Computed values

When Co2Cu3Ni3 (space group P4mm, No. 99) (+1% (110) biaxial strain) is calculated with SevenNet-0 (machine-learned potential), the strain-induced change in total energy is 0.987 meV/atom and the average in-plane stress (σxx + σyy)/2 (tensile > 0) is 1.386 GPa. We ran DFT (PBEsol) on O6PbSrZr2 (space group P4/mmm, No. 123) and found that its formation energy per atom is -2.90 eV/atom. We ran DFT (LDA) on GeSiTi2 (space group P-6m2, No. 187) (-0.8% (0001) biaxial strain) (remark: doubtful) and found that its density of electronic states g(E) within roughly 0.2 eV on either side of the Fermi level is 0.533 states/eV per atom. We ran DFT (PBEsol) on Cd3HgS3Se (space group Pm) (+3% uniaxial strain along [001]) and found that its calculated E_gap is 0.27 eV. When GeSi5 (space group P3m1, No. 156) ([0001] axis strained uniaxially by -2%) is calculated with DFT (PBE), the lattice parameter a is 3.911 Å, the length of lattice vector c is 18.68 Å, the ρ is 2.859 g/cm^3, the ⟨dNN⟩ is 2.354 Å, the shortest Si–X distance (X in the first shell) is 2.335 Å and the distance from silicon to the furthest atom in its first coordination sphere is 2.394 Å. We ran DFT (PBEsol) on AlScTa2O8 (space group P2) (+3% uniaxial strain along [001], other dimensions held) and found that its calculated minimum direct band gap is 3.578 eV. We ran DFT (LDA) on La2O9V2 (space group C2/m, No. 12) (cell parameters taken from La2Ta2O9) and found that its density of electronic states g(E) within roughly 0.4 eV on either side of the Fermi level is 0.175 states/eV per atom. We ran PET-OMAD-S (machine-learned potential) on AsGaInSb (space group Pmm2, No. 25) (-0.75% (001) biaxial strain) and found that its mean atomic volume is 28.2 Å³ per atom.